Q: What does PBE+D3 give for a free-standing 2D crystal of InAsS4?
A: The electron work function is 6.2 eV.

Task: estimate the GGA-PBE result for a free-standing 2D crystal of Zr2SSe2Te (+2% biaxial strain in its plane).
Answer: electron work function 5.0 eV

Q: What does SCAN give for a sheet of NbSe2 (+3.6% biaxial strain in its plane)?
A: The electron work function is 5.7 eV.

Q: What does GGA-PBEsol give for a free-standing 2D crystal of HfPbPBr?
A: The electron work function is 4.1 eV.

Task: estimate the GGA-PBEsol result for a sheet of CdSiSeTe2 (+0.5% uniaxial strain in its plane, at right angles to a shortest lattice vector) (remark: doubtful).
Answer: electron work function 4.7 eV

Q: What does r²SCAN give for a sheet of FeCl2 (on the lattice of FeBr2)?
A: The electron work function is 5.6 eV.

Q: What does LDA give for a free-standing 2D crystal of Ta3SnSe8?
A: The electron work function is 5.3 eV.

Task: estimate the GGA-PBEsol result for a free-standing 2D crystal of Re3S4Se2 (remark: doubtful).
Answer: electron work function 4.1 eV

Task: estimate the GGA-PBEsol result for a sheet of ZrSnSe4 (+1.6% biaxial strain in its plane).
Answer: electron work function 5.8 eV

Q: What does LDA give for a free-standing 2D crystal of FePTe3 (remark: doubtful)?
A: The electron work function is 4.9 eV.

Q: What does optB88-vdW give for a free-standing 2D crystal of MoReS4 (-1.6% biaxial strain in its plane)?
A: The electron work function is 4.8 eV.

Q: What does RPBE give for a free-standing 2D crystal of GeIn2STe3?
A: The electron work function is 4.8 eV.

Task: estimate the revPBE result for a free-standing 2D crystal of GeSc2SeTe3 (remark: doubtful).
Answer: electron work function 5.6 eV

Q: What does r²SCAN give for a free-standing 2D crystal of HfReS2Se2 (remark: doubtful)?
A: The electron work function is 5.9 eV.

Q: What does GGA-PBEsol give for a sheet of Y2CNIBr (on the lattice of La2CNIBr) (remark: doubtful)?
A: The electron work function is 4.7 eV.

Q: What does AM05 give for a free-standing 2D crystal of C (remark: doubtful)?
A: The electron work function is 4.2 eV.